Co1 Ni5 S8 (R-3m) / r²SCAN / formation energy per atom -0.5 eV per atom